Calculated properties

With r²SCAN+rVV10, we obtain for the reaction Si-H* + W(NtBu)2(NMe2)2 → Si-NMe2* + WH(NtBu)2(NMe2) (ligand's swap with surface hydrogen) on 2×1-reconstructed Si(100) surface with each dimer atom capped by a single hydrogen atom (calculated in a cell of 1.18 square nanometers) a saddle-point distance R(Si···N) of the bond formed in the reaction of 2.55 Å, a saddle-point distance R(W···H) of the bond formed in the reaction of 2.50 Å, a TS bond length of the scissile Si-H bond of 1.51 Å and a TS bond length of the scissile W-N bond of 2.05 Å.